Calculated properties

Formula; Space group; System; Functional; Calculated band gap [eV]; experimental value
Cs2AgCuO2; Pnnm; -; HSE; 2.30; -
LiH4BO4; I-4; -; HSE; 7.35; -
CsBeTaO4; F-43m; -; r²SCAN; 4.83; -
TiW2Re2C4; No. 166; without spin polarization; r²SCAN; 0.00; -
potassium arsenide; No. 194; -; GW (G₀W₀@r2SCAN); 0.96; -
Ca2CdCl6; No. 15; -; HSE; 5.15; -
BaZnSi; No. 109; -; GGA-PBE; 0.00; -
LaBiO2Te; No. 63; -; HSE06+D3; 1.78; -
silver(II) sulfate; No. 72; -; HSE; 1.97; -
ScMn6Ge4Sb2; P6/mmm; -; r²SCAN; 0.00; -
caesium bismuthide; No. 225; -; HSE; 0.95; band gap = 0.55 eV (β)
MnPb8O; No. 129; -; r²SCAN; 0.00; -